Computed values

At the PBE+U level, Pd₉EuMg₂ (#166) shows a ΔH_f of -0.4 eV/atom. According to DFT (PBEsol), a free-standing 2D crystal of BiSbSeTe₂ (under an in-plane biaxial strain of +1.5%) (remark: doubtful) has an ionization potential of 5.3 eV. According to DFT (PBE), ordered Sr₀.₅Ba₀.₅HfO₃ (#123) (+1.6% (110) biaxial strain) has a unit cell dimension a of 4.182 Å, a cell length c of 8.472 Å, a calculated density of 7.600 g/cc, a mean distance to the closest neighbouring atom of 2.261 Å, a minimum first-shell distance around Ba of 2.918 Å and a longest Ba bond length in the first coordination shell of 3.018 Å. According to DFT (PBE), Nb₂HfN₃ (#12) has a DOS within ~0.4 eV of E_F of 0.315 states/eV per atom. At the DFT (PBE) level, Sn₃PbS₄ (#166) (under 4.5 GPa pressure) shows an atomic volume of 24 A^3/atom. At the optB88-vdW level, ReMo₃S₈ (#187) (under 1 GPa pressure) shows a DOS within ~0.4 eV of E_F of 0.253 states/eV per atom. At the r2SCAN+D3(BJ)-ATM level, La₄N₂S₃ (#58) shows a lowest q = 0 optical phonon frequency ν_opt (minus sign if imaginary) of 35.23 1/cm. According to DFT (PBEsol), MoVN₂ (#187) (-1.5% (0001) biaxial strain) has an ε_⊥ (normal to the (0001) plane) of 0.809 %. According to DFT (PBE), InF₃ (#221) (-3% (110) biaxial strain) has a theoretical smallest valence-to-conduction band gap at the same k-point of 4.125 eV. Experimentally, unstrained InF3 (R-3c) has a band gap of 8.2 eV. At the DFT (r2SCAN) level, Hf2ZrTi2N5 (Imm2) (-0.8% biaxial strain in the (100) plane) shows an atomic volume of 11 A^3/atom. According to DFT (r2SCAN), Al₂InSrAs (#156) has a calculated density of 4.272 g/cc, a mean distance to the closest neighbouring atom of 2.790 Å, a unit cell dimension a of 4.401 Å, a cell length c of 7.680 Å and an average nearest-neighbor distance at the 4-coordinate In site of 2.686 Å. At the MACE-MPA-0 (machine-learned potential) level, Be₂Ge (#225) (+2.25% (110) biaxial strain, out-of-plane dimension fixed) shows a lowest q = 0 optical phonon frequency ν_opt (minus sign if imaginary) of 249.1 1/cm. According to PET-MAD-S 1.6+D3(BJ) (machine-learned potential), ordered W₀.₂₅Mo₀.₇₅SSe (#156) (uniaxial [112̄0] strain of +1.5%) has an E(ε) − E(0) of 2.369 meV/atom and a stress along the uniaxial loading direction (positive for tension) of 2.675 GPa. At the DFT (PBEsol) level, ordered W₀.₅Mo₀.₅ (#67) (+0.75% (001) biaxial strain) shows a unit cell dimension a of 3.161 Å, a cell parameter along the b axis of 4.476 Å, a cell length c of 8.829 Å, a calculated density of 14.88 g/cc, a mean distance to the closest neighbouring atom of 2.708 Å and a minimum first-shell distance around W of 2.714 Å. According to hybrid DFT (HSE06), ordered Sc₀.₇₅Ga₀.₂₅N (#47) has a theoretical band gap of 1.6 eV. According to PBE0, Sr2TiSnO6 (I4/m) (-4.5% biaxial strain in the (100) plane) has a theoretical smallest valence-to-conduction band gap at the same k-point of 5.839 eV. According to optB88-vdW, NiPt₃Ti₄Si₈ (#6) has a DOS within ~0.4 eV of E_F of 0.590 states/eV per atom. At the DFT (r2SCAN) level, omega-Ti (under 6 GPa pressure) shows a DOS within ~0.2 eV of E_F of 0.792 states/eV per atom. At the PBE+SOC level, CdBaF₄ (#123) shows an electron effective mass of 0.51 m0. According to GLLB-SC, Ga3Al2P4As (Cm) (+2% uniaxial strain along [001]) has a theoretical band gap of 2.4 eV. According to HSEsol, GeC₇ (#215) has a theoretical smallest valence-to-conduction band gap at the same k-point of 3.443 eV. At the LAK level, PtCo₄Ge (#187) (same cell size and shape as Co₄NiGe) shows a magnetization M of 1.2 μB/atom. At the DFT (PBEsol) level, Pb2BiNbO6 (P4/mmm) shows an atomic volume of 15 A^3/atom. According to DFT (PBEsol), Co₆TiAgC₂ (#123) has an atomic volume of 10 A^3/atom.